DFT results

| Formula | Symmetry | System | Theory | Result |
|---|---|---|---|---|
| Ba2PbTeO6 | C2/m | (31-1) surface | band alignment in G0W0 (on r2SCAN's bands) | G₀W₀ ionisation potential (IP) 6.19 eV; depth of the G0W0 conduction band minimum below the vacuum level at the most stable surface 2.69 eV |
| Zr3Ta3N | Fd-3m, no. 227 | - | r2SCAN | density 10.97 g/cm³; energy relative to the most stable decomposition products 85 meV/atom; cohesive energy (E_coh) 7.04 eV atom⁻¹; density of states at the Fermi level 0.96 per eV per atom |